Within r2SCAN+rVV10, Mo(NtBu)2(NMe2)2 adsorbed on amorphous SiO2 with 2.1 OSiMe3 and 2.1 OH per nm² (coverage 0.69 per nm², intact) (remark: one small patch, and a learned potential made the glass; the surface is metastable, as it has a lower form) is found to have a shortest nonbonded H···O distance between adsorbate H and surface O of 2.31 Å and a largest Mo-N bond length change, adsorbed minus free molecule of -0.010 Å.
Within r2SCAN+rVV10, H₂ adsorbed on OH-terminated amorphous Al₂O₃ (7.2 OH nm⁻²) (intact molecule, surface coverage 0.90 nm^-2) (remark: one small patch, and a learned potential made the glass; the surface is metastable, as it has a lower form) is found to have a shortest nonbonded H···O distance between adsorbate H and surface O of 2.39 Å and a largest change in H-H bond length on adsorption of 0.008 Å.
Within r2SCAN+rVV10, H2 adsorbed on Si(100)-(2×1), with one OH and one H on each dimer, and every OH on the same side of the row (coverage 0.85 per nm², intact) is found to have a shortest nonbonded H···O distance between adsorbate H and surface O of 2.54 Å and a largest change in H-H bond length on adsorption of 0.005 Å.
CoCp2 adsorbed on fluorinated wurtzite ZnO(10-10), with 11.9 F per nm² (intact molecule, surface coverage 0.75 nm^-2) was studied in r2SCAN+rVV10 (remark: a self-trapped state could be lower; the gap nearly closes, so it's sensitive to the cell and method; the surface is metastable, as it has a lower form), where its shortest nonbonded H···O distance between adsorbate H and surface O equals 2.11 Å, its largest Co-C bond length change, adsorbed minus free molecule equals -0.107 Å and its largest change in C-C bond length on adsorption equals 0.019 Å.
Within r2SCAN+rVV10, H₂ adsorption on Si₀.₅Ge₀.₅(100), each dimer OH-terminated at Si and H-terminated at Ge, in an alternating (zigzag) arrangement along the row (intact molecule, surface coverage 0.82 nm^-2) (remark: one random arrangement of the alloy) is found to have a shortest nonbonded H···O distance between adsorbate H and surface O of 2.54 Å and a largest change in H-H bond length on adsorption of 0.004 Å.
Ti(NMe2)4 adsorbed on 4H-SiC(0001), with one OH on each top Si atom (intact molecule, surface coverage 1.02 nm^-2) was studied in r2SCAN+rVV10 (remark: an idealized termination), where its shortest nonbonded H···O distance between adsorbate H and surface O equals 2.40 Å, its largest Ti-N bond length change, adsorbed minus free molecule equals 0.018 Å and its largest C-H bond length change, adsorbed minus free molecule equals 0.011 Å.
SiMe2(NMe2)2 adsorbed on bare α-MoO3(010) (intact molecule, surface coverage 0.77 nm^-2) was studied in r2SCAN+rVV10 (remark: the gap nearly closes, so it's sensitive to the cell and method; at best metastable, as a reacted form is lower in r2SCAN+rVV10), where its shortest nonbonded H···O distance between adsorbate H and surface O equals 2.40 Å, its largest Si-N bond length change, adsorbed minus free molecule equals 0.023 Å and its largest Si-C bond length change, adsorbed minus free molecule equals -0.020 Å.